1. sodium neodymium bromide Na$_3$NdBr$_6$ (No. 146): r2SCAN+rVV10 ΔH$_f$ -1.92 eV per atom
2. iron aluminum boride Fe$_{21}$Al$_2$B$_6$ (No. 225): DFT (r2SCAN) ΔH$_f$ -0.16 eV per atom
3. In$_3$Se$_2$S$_2$ (No. 12): r2SCAN+rVV10 ΔH$_f$ -0.68 eV per atom
4. lithium zinc fluoride Li$_2$ZnF$_4$ (No. 74): HSEsol ΔH$_f$ -2.83 eV per atom